First-principles data

Crystal & Space group & Functional & Electron band mass [m_e] \\
\hline
delafossite AgLuO$_2$ & R$\bar{3}$m, #166 & DFT-r2SCAN & 0.55 \\
Ag7TaS6 & Cm & DFT-r2SCAN & 0.31 \\
Cu$_2$GdLaO$_2$Te$_2$ & P4mm, #99 & DFT-r2SCAN & 3.20 \\
Y$_3$SbS$_6$ & Cmc2$_1$, #36 & DFT-r2SCAN & 1.10 \\
NaCu(CO3)2 & R-3 & DFT-r2SCAN & 12.00 \\
Ni2(SeO3)(SeO4) & Cm & r2SCAN+U+rVV10 & 4.50 \\
C12H10Cl2N2S2 & Cc & r2SCAN+rVV10 & 13.00 \\
MoZnF$_6$ & C2/m, #12 & r2SCAN+U & 14.00 \\
C3H3F3LiNO3S & P21/c & r2SCAN+rVV10 & 11.00 \\
Tl2SrCrCl6 & P-1 & r2SCAN+U+rVV10 & 3.40 \\
AuLaBaTeSe$_2$ & Cmcm, #63 & r2SCAN+rVV10 & 0.84 \\
ScLaO$_2$Te & Cmcm, #63 & DFT-r2SCAN & 2.50 \\
MgCuH3 & Ama2 & DFT-r2SCAN & 0.41 \\
LiNbO3-type ZnGeO3 & R3c & DFT-r2SCAN & 0.26 \\
CsAgMgS2 & Cmme & r2SCAN+rVV10 & 0.46 \\
CuZnP2O7 & C2 & DFT-r2SCAN & 10.00 \\
AgVICl6 & P1 & r2SCAN+rVV10 & 12.00 \\
SrCr$_3$O$_{13}$P$_3$ & P2$_1$/m, #11 & r2SCAN+U & 3.90 \\
Rb3Tb2DyTe6 & C2/m & r2SCAN+rVV10 & 0.48 \\
GaPdTiLi & F$\bar{4}$3m, #216 & DFT-r2SCAN & 2.30 \\
Zn$_2$PbRb$_3$F$_9$ & P$\bar{3}$m1, #164 & DFT-r2SCAN & 0.54 \\
Ni$_2$Ba$_2$RbF$_9$ & R3m, #160 & r2SCAN+U & 11.00 \\
C$_{17}$H$_{38}$N$_4$O$_3$ & P1, #1 & r2SCAN+rVV10 & 9.00 \\
FeLiCs$_3$O$_4$ & Cc, #9 & r2SCAN+U & 6.90 \\